Simulation summary

Q: What does PBEsol give for intergranular diffusion of Y along the Σ5 (210)[001] symmetrical tilt boundary in fcc Rh (remark: the same calculation in r2SCAN missed its lab check; may depend on the cell's width)?
A: The Y_Rh–V_Rh pair migration barrier along [1-20] is 3.98 eV and the Em of the Y interstitial/interstitialcy along [001] is 2.51 eV.